Calculated properties

GeSe$_{2}$(11$\bar{2}$6) in R$\bar{3}$m; r2SCAN+rVV10; specific surface energy: 0.22 J m⁻²